crystal  space group  case  functional  remark  quadrupole interaction constant eQV_zz/h for zirconium-91 [MHz]  η
monoclinic ZrO2  P21/c  vacant O site next to Cl replacing O, charge -2, spin 1/2, on the O site with 4 Zr at a mean 2.21 Å and the O site with 3 Zr at a mean 2.09 Å, about C1 symmetry, nucleus: Zr with 7 O at 2.05 to 2.40 Å, 5.65 Å from the atom with the most spin  HSE06  not checked against measurements  23.3  0.69